When the dissociation of Ru(acac)2* into Ru(acac)* and acac* on the Ru(0001) surface (acac: acetylacetonate) is calculated with harmonic transition-state theory on optB88-vdW//rev-vdW-DF2 (remark: the same calculation in rev-vdW-DF2 missed its lab check on barriers), the log₁₀ of the forward rate constant kf (s⁻¹) at 200 °C is 5.3, the log₁₀ of the forward rate constant kf (s⁻¹) at 300 °C is 6.8, the log₁₀ of the forward rate constant kf (s⁻¹) at 400 °C is 7.8 and the log10 of the backward rate constant in site⁻¹ s⁻¹ at 300 °C and unit coverages is 5.4. When the Si-terminated fluorite CoSi2(111) / C11b MoSi2(110) junction (from bottom to top, 4:3 cell coincidence, strain no more than 2.2%, close-packed rows aligned) is calculated with r2SCAN meta-GGA (remark: an idealized interface; a lower structure may exist), the net Bader charge per unit area of the lower CoSi₂ is -1.6 e/nm² and the net areal Bader charge of the upper MoSi₂ layer is 1.6 e/nm². We ran rev-vdW-DF2//r²SCAN+rVV10 on the etch step (*O)SnF3 + HF(g) + H2O(g) → *OH + H2O(g) + SnF4(g) (HF breaking the last Sn-O back bond, with H2O as the proton's relay; once the site has reacted with 2 HF; Sn in place of the reacting Si atom; the site also has a dative bond to *OH) on (101) surface of α-cristobalite SiO₂ with a single-silanol density of 4.9 nm⁻² (simulation cell of 1.63 nm²) (remark: r2SCAN+rVV10 missed its lab check on barriers; a barrierless path may exist; a better way to the gas may need less; a higher saddle may lie on the way; a lower adsorbed state, with the proton already passed, may exist; a proton is already shared or passed in the adsorbed state; other bonds change too; the saddle covers only a later part of the step) and found that its overall energy barrier (largest increase from any state to a subsequent one, including desorption) is 2.52 eV. When a C atom (in C7H12HfNO; bonded to H, 2 C and Hf; one of 5 alike) of the adsorbed product of the step O-Hf(C5H5)(NMe2)2* + H2O → O-Hf(C5H5)(NMe2)(OH)* + HNMe2 (earlier: HfCp(NMe2)3 binds at O-H and loses NMe2 as HNMe2) on hydroxylated monoclinic HfO2(-111), with 2.3 terminal OH and 2.3 bridging OH per nm² (coverage 0.76 per nm²) is calculated with PBEsol ΔSCF on r²SCAN+rVV10 geometries (remark: its lab check passed, but had no case like this; the product may have lower forms), the EB(C 1s) (adsorbate-free surface E_vac = 0, calibrated to one experimental line) is 289.93 eV. We ran ωB97M-V//ωB97X-D3(BJ) (ωB97X-V for some structures) on the product complex of the gas-phase ligand exchange MoO2(acac)2 + AlH3 → MoH(O)2(acac) + AlH2(acac) (singlet; acac: acetylacetonate) (remark: not checked against measurements) and found that its H_rel (298 K, separated reactants as zero) is -216.2 kJ mol⁻¹. We ran vdW-DF2 on GaEt3 adsorbed on bare Ti(0001) (coverage 0.84 per nm², reacted: split into GaC2H5 (on Ti), 2 × C2H2 (on Ti) and 6 × H (on Ti), 2 Ga-C and 6 C-H bonds opened) (remark: the same calculation in r2SCAN+rVV10 missed its lab check; other products may be lower) and found that its reactive adsorption energy from the gas (negative if exothermic) is -8.01 eV. We ran RPBE on rescaled r²SCAN geometries on a free-standing (001) slab, 0.78 nm thick, of tetragonal moly disilicide (MoSi₂) [I4/mmm, No. 139] (atomic layers: 6, termination: Si on Mo (both surfaces), as-cut outer layer spacing: 1.29 Å, adsorbate: O (ordered, top surface), coverage: 9.7 atoms/nm²) (remark: partly reconstructed from the ideal cut) and found that its density of states at the Fermi energy per conductor atom is 0.350 states/(eV atom). When wurtzite-type GaN with neodymium substituted on 16.7% of the cation sites (stress-free, Ga₄₀Nd₈N₄₈ SQS supercell, one configuration) is calculated with DFT-LDA (remark: not checked against measurements), the low-frequency dielectric constant for E ⊥ c, clamped cell is 11.81 and the ε33^S (static) is 13.57.